Computed values

Compound	Space group	Case	Theory	Remark	Isotropic hyperfine parameter a(⁶⁹Ga) [MHz]	b(⁶⁹Ga) (axial hf term, A∥ = a + 2b) [MHz]
monoclinic gallium(III) oxide	-	In–Ca complex (In(Ga)–Ca(Ga)), charge 0, spin 1/2, on the Ga site with 6 O at a mean 2.00 Å and the Ga site with 6 O at a mean 2.00 Å, about C1 symmetry, nucleus: Ga with 6 O at 1.94 to 2.08 Å, 4.39 Å from the atom with the most spin	DD-PBE0 on HSE06 geometries	the isotropic part lacks core polarization	-8.16	0.71
4H-silicon carbide	-	vacancy–Ga complex (v(C)–Ga(Si)), 4H polytype, charge 0, spin 1/2, on the hexagonal site of Si and the quasi-cubic site of C, about Cs symmetry, nucleus: Ga with 3 C at 1.98 to 2.00 Å, part of the defect, 3.11 Å from the atom with the most spin	PBEsol on HSE06 geometries	rough, as it's sensitive to the k-mesh; the isotropic part lacks core polarization	-29.3	-2.09
zincblende gallium(III) arsenide	-	N–Ga complex (N(As)–Ga(As)), charge 0, spin 1, about Cs symmetry, nucleus: Ga with 3 As at 2.44 to 2.45 Å and 1 Ga at 2.59 Å, 2.59 Å from the atom with the most spin, mean of 2 alike	DD-PBE0 on HSE06 geometries	the ground state is unsure; the isotropic part lacks core polarization	159	32.4
wurtzite GaN	P63mc	Fe on Ga's site next to S on N's site, charge 0, spin 2, about Cs symmetry, nucleus: Ga with 4 N at 1.95 to 1.96 Å, 4.76 Å from the atom with the most spin	r2SCAN on HSE06 geometries	the isotropic part lacks core polarization; in a test radical the isotropic part was over 25% off the all-electron value	12.8	0.92
θ-aluminum oxide	C2/m, No. 12	Mg–Ga complex (Mg(Al)–Ga(Al)), charge 0, spin 1/2, on the Al site with 4 O at a mean 1.77 Å and the Al site with 6 O at a mean 1.93 Å, about C1 symmetry, nucleus: Ga with 4 O at 1.82 to 1.84 Å, part of the defect, 4.23 Å from the atom with the most spin	r2SCAN on HSE06 geometries	HSE06, which gave the structure, may spread the hole too far; the isotropic part lacks core polarization; in a test radical the isotropic part was over 25% off the all-electron value	-8.28	0.23
monoclinic ZrO2	P21/c	Cl on O's site next to Ga on Zr's site, charge -1, spin 1/2, on the O site with 3 Zr at a mean 2.09 Å, about C1 symmetry, nucleus: Ga with 5 O at 1.90 to 2.11 Å and 1 Cl at 2.34 Å, part of the defect, 4.63 Å from the atom with the most spin	PBEsol on HSE06 geometries	this charge is never the stable one; the isotropic part lacks core polarization	7.78	-0.10
rutile stannic oxide	-	Ga–Al complex (Ga(Sn)–Al(Sn)), charge -1, spin 1/2, about Cs symmetry, nucleus: Ga with 6 O at 1.95 to 2.23 Å, part of the defect, 2.23 Å from the atom with the most spin	PBEsol on HSE06 geometries	the isotropic part lacks core polarization	-39.7	-0.67
zincblende gallium(III) phosphide	-	substitutional Sb on the Ga site (Sb(Ga)), charge -1, spin 1/2, about C3v symmetry, nucleus: Ga with 4 P at 2.36 Å, 8.34 Å from the atom with the most spin, mean of 3 alike	r2SCAN on HSE06 geometries	the isotropic part lacks core polarization; in a test radical the isotropic part was over 25% off the all-electron value	42.2	1.40
rutile GeO2	P42/mnm	Ga on Ge's site next to Si on Ge's site, charge +1, spin 1, about Cs symmetry, nucleus: Ga with 6 O at 1.87 to 2.10 Å, part of the defect, 2.1 Å from the atom with the most spin	DD-PBE0 on HSE06 geometries	the isotropic part lacks core polarization	-29.6	-0.80